Calculated properties

1. Ba2In2Bi2P (C2/m), Sb substituting for Bi, 1 in 8: PET-OMat-S (machine-learned potential) substitution energy -0.07 eV
2. TaSn3S4Se4 (Pm), Te substituting for Se (site 1 of 3), 1 in 8: optB88-vdW (remark: doubtful: it includes the strain energy of another functional's geometry) substitution energy 0.40 eV
3. VPd8 (I4/mmm), Zn substituting for Pd (next to 10 Pd and 2 V), 1 in 24: GGA-PBEsol substitution energy -0.96 eV
4. MgCoF5 (No. 15), antimony atom occupying a magnesium lattice site (Sb_Mg), 1 in 8: r²SCAN+rVV10 (remark: not the ground state) substitution energy 3.86 eV
5. Ag2SnSTe2 (No. 8), bismuth atom occupying a tellurium lattice site (Bi_Te), 1 in 12: LDA (remark: doubtful: it includes the strain energy of another functional's geometry) substitution energy 0.95 eV
6. Ta2WS5Se (No. 8), phosphorus atom occupying a sulfur lattice site (P_S) (site 3 of 3), 1 in 20: r²SCAN+D3(BJ) substitution energy 2.16 eV
7. PdNiAgIn2 (No. 156), zinc atom occupying a palladium lattice site (Zn_Pd) (next to 6 Ag, 2 In and 3 Ni), 1 in 6: GGA-PBEsol substitution energy 0.11 eV
8. CaGeO3 wollastonite (P-1), Pb substituting for Ge (site 3 of 3), 1 in 6: r²SCAN+rVV10 substitution energy 3.58 eV